Computed values

| Compound | Case | Method | Theoretical band gap [eV] | expt. |
|---|---|---|---|---|
| alpha-gallia | -2.4% uniaxial deformation along [11-20] | DFT-PBEsol | 2.8 | unstrained Ga2O3 (α, corundum, R-3c): band gap 5.1 eV |